Calculated properties

monoclinic CsRbPdSe2 [C2/m], 43% unlike-species pairs, C2/m ordering | r²SCANh (remark: doubtful: it includes the strain energy of another functional's geometry) | energy measured from that of the C2/m ordering with an unlike-pair fraction of 71%: -3.786 meV atom⁻¹